Crystal  Case  Theory  Remark  Interatomic separation r(Ba-O) for the 3 O atoms closest to Ba [Å]  Ba–O stretching force constant for the 3 nearest O neighbors [eV/Å²]  Distance between Ba and its 4th closest O neighbour [Å]  k_stretch(Ba–O) for the 4th nearest O [eV/Å²]
β-gallium oxide  Ba replacing Ga, tetrahedral Ga site, charge -1  HSE06 hybrid DFT  its small supercell probably lowers the symmetry  2.31  9.4  2.36  8.2